With RPBE, we obtain for C at an interstitial site in the Σ9(114)[1-10] symmetric tilt grain boundary of bcc W (0.21 nm² of GB area per C atom, stretched perpendicular to the GB plane at 0 K, in-plane lattice parameters fixed, bicrystal of 34 sites, 4.5 Å minimum width, GBs 13 Å apart, strain measured from the undoped bicrystal length, tension taken as positive) a normal stress (at 15.75% strain) of 37.9 GPa.

With scalar-relativistic r2SCAN, we obtain for the carbon–tin neutral-atom pair in isolation (lowest state found, E_int/V_nn, with V_nn the nuclear repulsion energy) (remark: not checked against measurements) a screening function (0.45 Å apart) of 0.0899, a screening function (0.5 Å apart) of 0.0745, a screening function (0.6 Å apart) of 0.0503, a screening function (0.7 Å apart) of 0.0340, a screening function (0.8 Å apart) of 0.0233 and a screening function (0.9 Å apart) of 0.0163.

Calculations on the gas-phase ion-pair formation e⁻ + AsH(NHMe)2 → AsH(NHMe)⁻ + NHMe⁺ (rearranged) + e⁻ with ωB97M-V//ωB97X-D3(BJ) (remark: not checked against measurements) yield a thermochemical threshold energy at 0 K of 7.67 eV.

With r2SCAN with HSE06 band edges, we obtain for Co at an interstitial site in monoclinic gallium sesquioxide (remark: a lower state may be missing; less sure for a partly filled d or f shell; the host's gap may be too narrow) a transition level above valence band (+2/+1) of 2.89 eV, a transition level below conduction band (+2/+1) of 1.31 eV, a transition level above valence band (+1/0) of 3.97 eV and a transition level below conduction band (+1/0) of 0.22 eV.

With HSE06+rVV10 on r2SCAN+rVV10 geometries, we obtain for single Co atom on suspended single-layer 1H-MoSe2 with one V_Se in the top face (remark: not checked against measurements) a barrier to pass through the sheet from where it lands (from above) of 3.50 eV and a barrier to pass through the sheet from where it lands (from below) of 1.98 eV.

Calculations on the reaction Ti-O + NH3 → Ti-NH2 + H-O of one molecule with one Ti-O bond in amorphous TiO2 network (one bond selected for low E_TS, r = 1.92 Å, CN(attacked Ti) = 5 O, CN(leaving O) = 3 Ti, θ(Ti–O–Ti) = 105° and 114° relative to the bond) with PBE0-D3(BJ) on r2SCAN+rVV10 geometries (remark: a learned potential made the glass; the attacked bond doesn't fully break) yield a calculated gap of the cell at Γ (at the transition state) of 4.34 eV and a calculated gap of the cell at Γ (in the product) of 4.43 eV.

Calculations on Ca3Hg2 in P4/mbm, no. 127 (crystal structure from r2SCAN) with LAK + Boltzmann transport with a constant mean free path (remark: not checked against measurements) yield a transverse orbital magnetoresistance Δρ/ρ (averaged over three axes, with field times mean free path at 100 T nm) of 4.7 %, a transverse orbital magnetoresistance Δρ/ρ (averaged over three axes, with field times mean free path at 1000 T nm) of 64 %, a longitudinal orbital magnetoresistance Δρ/ρ (averaged over three axes, with field times mean free path at 100 T nm) of 2.0 % and a longitudinal orbital magnetoresistance Δρ/ρ (averaged over three axes, with field times mean free path at 1000 T nm) of 24 %.

Calculations on the gas-phase ion-pair formation e⁻ + SiF(OH) → SiF⁺ + OH⁻ + e⁻ with PBE0-D3(BJ)//ωB97X-D3(BJ) (remark: not checked against measurements) yield a thermochemical threshold energy at 0 K of 11.27 eV.

With LAK on r2SCAN geometries, we obtain for a Ga atom (bonded to 5 O at 1.86 to 2.13 Å) in amorphous InGaZnO4 of low density (5.53 g/cm³) (defect-free, quenched sample 3) (remark: such values missed their lab check; a learned potential made the glass) a quadrupole coupling C_Q of ⁷¹Ga of 16.0 MHz.

With r2SCAN-D4//ωB97X-D3(BJ), we obtain for the gas-phase ion-pair formation e⁻ + 4-NCC6H4NH2 → C6H6N⁺ (SMILES Nc1cc[c]cc1) + CN⁻ + e⁻ (parent molecule: 4-aminobenzonitrile) (remark: not checked against measurements) a thermochemical threshold energy at 0 K of 9.47 eV.

Calculations on the etch reaction PdCl2(s) + Hacac(g) → PdCl(acac)(g) + HCl(g) of periodic bulk crystal of PdCl2 in Pnnm with HSE06-D3(BJ)//r2SCAN+rVV10 (remark: only r2SCAN+rVV10 has a lab check's verdict) yield an overall reaction energy per atom removed of 2.57 eV.

Calculations on V_O in a-In-Ga-Zn-O (In:Ga:Zn = 1:3:2) (structure 2, 168 atoms per cell) with HISS (remark: a learned potential made the glass; not checked against measurements) yield a long-range migration barrier from the deepest site (charge +2) of 2.21 eV.

With ωB97M-V//ωB97X-D3(BJ), we obtain for the gas-phase dipolar dissociation e⁻ + CoO → Co⁺ + O⁻ + e⁻ (remark: not checked against measurements; unsure, as CCSD(T) disagrees) a thermochemical threshold energy at 0 K of 9.84 eV.

Calculations on one Kr atom in hydrogenated a-C containing 36 atom % H (C96H54 supercell) (at the bottleneck of a single glass model, 21-ring of C atoms, centered 1.72 Å from the nearest atom of the undeformed glass, closest gas–glass pair Kr–H at 2.11 Å) with rev-vdW-DF2 on r2SCAN+rVV10 geometries (remark: not checked against measurements; the glass is a bond-switching model) yield a barrier to permeation (highest point of the easiest path through the glass, relative to the free gas) of 2.93 eV and a barrier to diffusion (highest point of the easiest path through the glass, relative to the lowest site) of 2.29 eV.

With transition-state theory on ωB97M-V//r2SCAN+rVV10, we obtain for the reaction O-H* + HfCl4 → O-HfCl3* + HCl on hydroxylated hexagonal La2O3(0001), with 10.0 OH per nm² (1.20 nm² cell, gas at 10 Pa) (remark: r2SCAN+rVV10 missed its lab check on sticking probabilities; a higher saddle may lie on the way; other bonds change too; the saddle may be that of another motion; the slab has a lower form; the surface has many forms, and lower ones may exist; with estimated vibrations) a log10 of the reverse rate constant in s⁻¹ (250 °C) of 11.7 and a log10 of the reaction probability per collision (250 °C) of 0.0.

With LAK on r2SCAN geometries, we obtain for an In atom (neighbours O at 2.18, 2.19, 2.21, 2.24 and 2.26 Å; nearest metal Zn at 3.16 Å; 4.48 Å from the defect) at interstitial H (charge 0; as H on metal; nearest metals Zn at 1.8 Å, Zn at 1.8 Å, Zn at 1.8 Å, In at 2.9 Å and Zn at 3.3 Å) in non-crystalline In–Ga–Zn oxide with [In]:[Ga]:[Zn] = 5:1:6 (remark: a learned potential made the glass; the structure isn't a minimum in HSE06; the isotropic part lacks core polarization; this form is never the stable one in HSE06) an isotropic ¹¹⁵In hyperfine coupling of -54.3 MHz, a principal ¹¹⁵In hyperfine value (smallest in size) of -52.2 MHz, a principal ¹¹⁵In hyperfine value (middle in size) of -55.1 MHz and a principal ¹¹⁵In hyperfine value (largest in size) of -55.6 MHz.

Calculations on [In(C3H11N2)(OH)(H2O)4]³⁺(aq) (octahedral, singlet, ligand bound by 1 amine N, protonated at amine N; ligand, in any protonation state: 1,3-diaminopropane) with ωB97M-V/SMD//B3LYP-D4 with no outer waters yield an intrinsic atomic orbital charge on In of 1.65 e, an intrinsic atomic orbital charge on the 1,3-diaminopropane ligand of 1.18 e, an intrinsic atomic orbital charge on the hydroxide ligand of -0.53 e, a mean intrinsic atomic orbital charge per water ligand of 0.18 e and an intrinsic atomic orbital charge on the most positive H of 0.441 e.

Calculations on the gas-phase dissociative ionization e⁻ + WF2(OH) → WF(OH)⁺ + F + 2 e⁻ with CCSD(T)//ωB97X-D3(BJ) (remark: not checked against measurements; a ground state's spin is unsure) yield a thermochemical threshold energy at 0 K of 12.92 eV.

With a collision-limit estimate on CCSD(T)//PBE0-D3(BJ) with Lindemann falloff, we obtain for the gas-phase reaction CH3N(CH3)CH2CH2NCH2 → CH3N(CH2)CH3 + CH2NCH2 (remark: not checked against measurements) a log10 of an upper bound on the rate constant in s⁻¹ (300 °C, in 100 Pa of N2) of -6.3.

Calculations on TiO2 (anatase, 8 f.u.) with 2 of the Ti sites occupied by Zn and 2 of the O sites vacant (lowest-energy config. found, stress σ = 0, s.g. P21) with r2SCAN+rVV10 (remark: not checked against measurements; the anatase cell is probably only metastable; the anatase cell is partly reconstructed) yield a share of O in the valence band edge of 0.78, a share of Zn in the valence band edge of 0.19, a share of Ti in the conduction band edge of 0.93 and a share of O in the conduction band edge of 0.06.

With RPBE + transition-state theory with r2SCAN vibrations, we obtain for the Lu adatom on Al-terminated L12 Al3Lu(110) (unreconstructed surface, lowest-energy termination) (remark: the same calculation in r2SCAN missed its lab check on pure metals' adatoms; its lowest form is Lu on Al's site plus Al adatom; this ideal face wouldn't be stable in equilibrium) a log10 of the defect's own diffusion coefficient in cm²/s at 300 °C (across [001]) of -11.1, a log10 of the surface mass-transport diffusivity δD in cm³/s at 100 °C (across [001], stoichiometric crystal) of -31.3, a log10 of the surface mass-transport diffusivity δD in cm³/s at 300 °C (across [001], stoichiometric crystal) of -23.6 and a log10 of the surface mass-transport diffusivity δD in cm³/s at 400 °C (across [001], stoichiometric crystal) of -21.4.

With B3LYP-D4/C-PCM with no outer waters, we obtain for [MoO2F3(OH)]³⁻(aq) (distorted octahedral geometry, doublet spin state) a O-H bond length of the most positive H of 0.969 Å, a zero-point energy of 58.8 kJ/mol and a coordination number of Mo of 6.

Calculations on Al diffusing by the vacancy mechanism in vanadium(III) nitride (VN) in P-6m2, no. 187 (on the V sublattice, in a pair with one V vacancy) with DFT-r2SCAN (remark: not checked against measurements; a structure wasn't relaxed in its final electronic state; activation energies built on it missed their lab check) yield a migration barrier (within the (001) plane) of 2.54 eV, a upper bound on the migration barrier (in all three dimensions) of 3.11 eV and a top of the highest hop in which the guest moves (above the lowest guest-vacancy pair) of 1.19 eV.

With scalar-relativistic r2SCAN, we obtain for the aluminum–iridium neutral-atom pair in isolation (lowest-lying electronic state obtained) an energy of the next electron configuration found above the lowest (0.8 Å apart) of 0.28 eV, an energy of the next electron configuration found above the lowest (0.9 Å apart) of 0.47 eV, an energy of the next electron configuration found above the lowest (1 Å apart) of 0.06 eV, an energy of the next electron configuration found above the lowest (1.1 Å apart) of 0.25 eV, an energy of the next electron configuration found above the lowest (1.2 Å apart) of 0.43 eV and an energy of the next electron configuration found above the lowest (1.3 Å apart) of 0.70 eV.

Calculations on HfCl4 adsorbed on a full inhibitor layer of ethanol (bound by EtOH + OH* → C2H5O* + H2O; 5.6 per nm²), less one molecule per cell, on Cu2O(100) with 5.6 bridging OH per nm² (a model of copper's native oxide) (1.43 nm² cell, gas at 10 Pa) with transition-state theory on optB88-vdW//r2SCAN+rVV10 (remark: not checked against measurements; with estimated vibrations) yield a log10 of the equilibrium fractional coverage by the intact molecule, ignoring reactions (250 °C) of -4.7.

Calculations on the reaction Ru(tmm)(CO)3 → Ru(tmm)(CO)2* + CO (Ru(tmm)(CO)3 = tricarbonyl(trimethylenemethane)ruthenium) on amorphous SiO2 with 4.1 Si-CH3 per nm² (1.45 nm² cell) with rev-vdW-DF2//r2SCAN+rVV10 (remark: r2SCAN+rVV10 missed its lab check on barriers; may include the release of crowding strain; one patch of a glass that a learned potential made; the saddle may be that of another motion; the slab may have a lower form) yield an activation barrier (from the adsorbed state) of 1.85 eV and a transition-state energy (relative to the separated reactants) of 1.37 eV.

With RPBE, we obtain for regular Hf-O bonding site near the all-amorphous interface of HfO2 on SiO2 (2.1 Å into the amorphous HfO2 from interface 1, total charge 0, reaction: Hf-O + HF → Hf-F + H-O) (remark: one path at one site in one model; not checked against measurements) a forward barrier of 1.23 eV, a reverse barrier of 0.01 eV and a reaction energy (final less initial state) of 1.22 eV.

Calculations on the reaction CH3CF3(g) + e⁻ → CF3⁻(g) + CH3⁺(g) + e⁻ (parent molecule: 1,1,1-trifluoroethane) with B2GP-PLYP-D3(BJ)//ωB97X-D3(BJ) (remark: not checked against measurements) yield a thermochemical threshold energy at 0 K of 12.38 eV.

Calculations on the reaction [C5H4N]* + Mo(NtBu)2(NMe2)2 → NMe2* + [C5H4N]Mo(NtBu)2(NMe2)* (Mo(NtBu)2(NMe2)2 = bis(tert-butylimido)bis(dimethylamido)molybdenum) at a full inhibitor layer of pyridine (bound by pyridine → C5H4N* + ½ H2; 4.5 per nm²), less one molecule per cell, on clean TiN(100) surface (1.78 nm² supercell) with optB88-vdW//r2SCAN+rVV10 (remark: not checked against measurements; from a constrained structure, not a true saddle) yield a transition-state energy (relative to the separated reactants) of 3.16 eV and an activation barrier (from the adsorbed state) of 4.13 eV.

Calculations on a C atom (in C4F5; bonded to F and 2 C, and to Ir of the surface; one of 2 alike) of reacted hexafluorobutadiene (split into F (on Ir) and C4F5 (on Ir and O)) on Ir(111), with a quarter layer of O in fcc hollows (2×2) (coverage 0.98 per nm²) with RPBE ΔSCF on r2SCAN+rVV10 geometries (remark: its lab check passed, but had no case like this; other products may be lower) yield a core-level C 1s binding energy (from the Fermi level, calibrated to one measured line) of 285.62 eV.

Calculations on outward O diffusion at NiSi(111) (Ni/Si termination) (axes b < a < c, the most weakly bound atom of an adsorbed layer of 5.2 O atoms/nm² (4 per cell), with the others left on the surface, from its most stable site 2.15 to 4.3 Å deep to that up to 2.15 Å deep) with BEEF-vdW + harmonic transition-state theory on rescaled rev-vdW-DF2 geometries and vibrations (remark: not checked against measurements; the layer reconstructs the surface, and other reconstructions may be lower; a lower route may have been missed) yield a log10 of the rate constant in s⁻¹ (200 °C) of 3.2, a log10 of the rate constant in s⁻¹ (300 °C) of 4.9 and a log10 of the rate constant in s⁻¹ (400 °C) of 6.1.

With DFT-PBEsol, we obtain for F at the asymmetric 52.2° grain boundary (3 -4 0)/(2 -11 10) (Σ75) in bcc Mo (lowest arrangement found, 1.34 solute atoms per nm²) (remark: not checked against measurements) a segregation energy from its most stable site in bulk Mo (negative if bound) (mean per solute atom) of -3.06 eV.